DFT results

Formula & Case & Theory & Remark & Initial-state O 1s core-level binding energy shift relative to the O average in the defect-free film [eV] & ΔE$_{B}$(O 1s, initial state) with respect to the same site in the defect-free cell [eV] \\
\hline
low-density non-crystalline InGaZnO$_{4}$ (mass density 5.24 g/cm³) & O atom (bonded to 1 In, 1 Ga and 2 Zn; to 2 In and 2 Zn without the defect; 2.39 Å from the defect) at an O vacancy (charge 0; the missing O was bonded to 2 Ga and 1 Zn; nearest metals Zn at 1.5 Å, Ga at 1.5 Å, Ga at 2.6 Å, In at 3.3 Å and In at 3.8 Å) & r2SCAN meta-GGA & not checked against measurements; a learned potential made the glass; includes a lasting rearrangement of the glass; with the core hole its sign may differ & -0.22 & 0.14 \\